First-principles data

Q: What does HSE give for a freestanding sheet of C (-1% biaxial strain in its plane) (remark: doubtful: it includes the strain energy of another functional's geometry)?
A: The elastic strain energy is 4.902 meV per atom.

Task: estimate the PBE+D3(BJ) result for trigonal ordered MoS0.5Se0.5Te (P3m1) (-0.75% biaxial strain in the (0001) plane).
Answer: elastic strain energy 1.710 meV per atom and avg. in-plane stress (+ = tension) -1.576 GPa

Task: estimate the DFT-LDA result for rhombohedral ordered SnS0.5Se0.5 (R-3m) (-3% biaxial strain in the (10-10) plane, other dimensions held).
Answer: elastic strain energy 20.61 meV per atom and avg. in-plane stress (+ = tension) -4.837 GPa

Task: estimate the GGA-PBE result for WMoO6 (P4mm) (-1.5% biaxial strain in the (001) plane, other dimensions held).
Answer: elastic strain energy 10.15 meV per atom and avg. in-plane stress (+ = tension) -7.218 GPa

Task: estimate the GGA-PBEsol result for monoclinic ordered Hf0.25Zr0.5Ti0.25O2 (Pm) (-3% biaxial strain in the (001) plane).
Answer: elastic strain energy 5.171 meV per atom and avg. in-plane stress (+ = tension) -1.148 GPa

Task: estimate the MACE-MPA-0 (machine-learned potential) result for trigonal MoSi4C5 (P3m1) (+3% uniaxial strain along [0001], other dimensions held).
Answer: elastic strain energy 12.87 meV per atom and uniaxial normal stress (compression negative) 12.55 GPa

Task: estimate the SevenNet-l3i5 (machine-learned potential) result for trigonal ordered In0.5Al0.5N (P3m1) (+1% uniaxial strain along [0001]).
Answer: elastic strain energy 1.019 meV per atom and uniaxial normal stress (compression negative) 2.470 GPa

Task: estimate the CHGNet 0.3.0 (machine-learned potential) result for tetragonal SnPbCs2Br6 (P4/mmm) (+1.2% uniaxial strain along [100]).
Answer: elastic strain energy 0.293 meV per atom and uniaxial normal stress (compression negative) 0.195 GPa

Q: What does PET-MAD-S 1.6+D3(BJ) (machine-learned potential) give for Ge3Si3N8 (Pm) (+3% biaxial strain in the (100) plane, other dimensions held)?
A: The elastic strain energy is 31.48 meV per atom and the avg. in-plane stress (+ = tension) is 14.10 GPa.

Q: What does GGA-PBE give for trigonal NbZr2Sr3O9 (P-3m1) (+2.25% uniaxial strain along [11-20], other dimensions held)?
A: The elastic strain energy is 5.600 meV per atom and the uniaxial normal stress (compression negative) is 5.485 GPa.

Task: estimate the GGA-PBEsol result for AgCuS (Cmcm) (+0.75% biaxial strain in the (100) plane).
Answer: elastic strain energy 0.178 meV per atom

Q: What does GGA-PBEsol give for a sheet of ZrSnS4 (+0.75% uniaxial strain in its plane, at right angles to a shortest lattice vector)?
A: The elastic strain energy is 0.330 meV per atom and the σ_2D (uniaxial, tensile positive) is 0.413 N/m.